Calculated properties

orthorhombic Ru2CoNiSi4 (space group Cmmm), biaxially strained by +0.5% in the (010) plane; SevenNet-0 (machine-learned potential); energy relative to the unstrained cell 0.466 meV/atom; mean in-plane stress, positive in tension 1.264 GPa
CdI2-type silicon disulfide, +6.75% [0001]/[11-20] shear strain; rev-vdW-DF2; energy relative to the unstrained cell 2.834 meV/atom; shear stress 0.725 GPa